DFT results

formula, symmetry, system, functional, theoretical band gap [eV]
InPbSb, R3m, on the lattice of InSnSb, PBEsol, 0.00